Simulation summary

Compound & Symmetry & System & Method & Remark & Result \\
\hline
AgCu$_{2}$AsO$_{4}$ & Pmn2$_{1}$ & - & r2SCAN & - & shear modulus (Hill average) 27.39 GPa; Young's modulus (Hill average) 74.65 GPa; Poisson's ratio (Hill average) 0.363; longitudinal speed of sound in a polycrystal 4.531 km/s; transverse speed of sound in a polycrystal 2.102 km/s; elastic Debye temperature 303.6 K \\
Ag2CuAl & P2/m & - & HSE06 & - & density of states within about 0.2 eV of the Fermi level 0.248 states/eV per atom; mean Fermi velocity 10.29 10⁵ m/s \\
Lu$_{2}$PbBr$_{2}$ & R-3m & constrained to the Lu$_{2}$PbCl$_{2}$ lattice & rVV10 & without LO-TO splitting & highest zone-center phonon frequency 167 cm-1 \\
Ga$_{2}$Al$_{3}$P$_{4}$As & Imm2 & - & GFN1-xTB (tight binding) & without LO-TO splitting & highest zone-center phonon frequency 410 cm-1 \\
TaIrSi & F-43m & -2.25% biaxial strain in the (001) plane, other dimensions held & TPSS & - & energy relative to the unstrained cell 28.22 meV/atom; mean in-plane stress, positive in tension -12.17 GPa \\
MgHfSiO$_{5}$ & Cc & constrained to the MgTiSiO$_{5}$ lattice & LDA & - & computed smallest direct gap 4.426 eV \\
Ga$_{3}$Al$_{3}$P$_{2}$Sb$_{4}$ & P3m1 & +1.5% [11-20] uniaxial strain & r2SCAN & - & volume 26.3 Å³/atom \\
SrZrSi$_{2}$O$_{7}$ & C2 & - & r2SCAN50 & - & computed band gap 10.09 eV \\